First-principles data

Q: What does DFT (r2SCAN) give for HfIr<sub>3</sub>Co<sub>2</sub>RhAs<sub>4</sub> (Amm2, No. 38) (remark: doubtful: it includes the strain energy of another functional's geometry)?
A: The alloy formation enthalpy from the Amm2 parent compounds HfIr<sub>3</sub>Rh<sub>3</sub>As<sub>4</sub> and HfIr<sub>3</sub>Co<sub>3</sub>As<sub>4</sub> is 15.89 meV per atom.